The (100) surface of RbNaHfTeO6 in F-43m was studied in r2SCAN+rVV10 (remark: may be polar), where its specific surface energy equals 1.47 J/m2. The (106) surface of Sr2MgMn2P2O2 in I-4m2 was studied in r²SCAN, where its specific surface energy equals 1.15 J/m2.